Calculated properties

At the HSE06 level, cubic TaVMoRu (space group F-43m) (remark: doubtful) shows a mean Fermi velocity ⟨vF⟩ of 3.167 10⁵ m/s.